Calculated properties

Ga1 Ge1 Pt1 in F-43m by HSE06 (remark: doubtful: it includes the strain energy of another functional's geometry) => E_form -0.57 eV atom⁻¹
Co3 Ge1 Nb2 in P6_3/mmc by r²SCAN => E_form -0.23 eV atom⁻¹